DFT results

According to r2SCAN+rVV10, LiBO2 (P21/c) (no spin) has a rigidity modulus of 38.3 GPa and an elastic modulus (E) of 95.5 GPa.

At the DFT-r2SCAN level, tetragonal LaMn2Ge2 (I4/mmm) shows a rigidity modulus of 54 GPa and an elastic modulus (E) of 132 GPa.

At the DFT-r2SCAN level, tetragonal cesium periodate (CsIO4) (I41/a) shows a rigidity modulus of 7 GPa and an elastic modulus (E) of 19 GPa.

At the DFT-r2SCAN level, triclinic Be6B2O9 (P1) shows a rigidity modulus of 164 GPa and an elastic modulus (E) of 394 GPa.

At the DFT-r2SCAN level, rhombohedral W4B2C3 (R-3m) shows a rigidity modulus of 275.4 GPa and an elastic modulus (E) of 666 GPa.

At the DFT-r2SCAN level, hexagonal Hf6FeGa2 (P-62m) (no spin) shows a rigidity modulus of 59 GPa and an elastic modulus (E) of 152 GPa.

According to DFT-r2SCAN, hexagonal Mg4MoO3N2 (P63/mmc) has a rigidity modulus of 162 GPa and an elastic modulus (E) of 385 GPa.

At the DFT-r2SCAN level, Be2B2O3 (I41/amd) shows a rigidity modulus of 149 GPa and an elastic modulus (E) of 363 GPa.